{"formula": "NaLiPbGeS4", "sg": "I-4", "xc": "HSE", "remark": "doubtful: the cell and its end members may not have kept one structure", "alloy formation enthalpy from the I-42m parent compounds Li2PbGeS4 and Na2PbGeS4 [meV per atom]": 0.758}